| Crystal | System | Theory | Remark | Lower limit of log10 of the uptake rate on bare Si over that on dried SiO2 (400 °C) | Lower limit of log10 of the uptake rate on bare Si over that on dried SiO2 (500 °C) | Lower limit of log10 of the uptake rate on bare Si over that on dried SiO2 (600 °C) | Upper limit of log10 of the uptake rate on bare Si over that on dried SiO2 (400 °C) | Upper limit of log10 of the uptake rate on bare Si over that on dried SiO2 (500 °C) | Upper limit of log10 of the uptake rate on bare Si over that on dried SiO2 (600 °C) |
|---|---|---|---|---|---|---|---|---|---|
| bare Si(100), with buckled dimers (p(2×2)) versus dried amorphous SiO2, with strained, exposed Si and 1.4 free OH per nm² | initial uptake of methylsilane with no inhibitor, precursor at 10 Pa | transition-state theory on optB88-vdW//r2SCAN+rVV10 (no better than guessing on published processes) | r2SCAN+rVV10 missed its lab check on sticking probabilities; first steps on ideal surfaces, not a film's selectivity; one patch of a glass that a learned potential made; the limits are for a further step that takes 1 s or no time; the slab has a lower form; this approach missed its lab check on selectivity; uptake on bare Si may be too low | 1.3 | 1.1 | 0.0 | 2.5 | 3.8 | 5.1 |